Calculations on the (0 1 0) facet of Pd2Cu3Ga8 (space group #65) (12.3 Å film) with optPBE-vdW (remark: doubtful: it includes the strain energy of another functional's geometry) yield a surface energy σ of 1.04 J m-2. With PBEsol, we obtain for the (11-20) surface of In2GaNSb2 (space group P3m1) (6.2 Å film) a surface energy σ of 0.35 J m-2.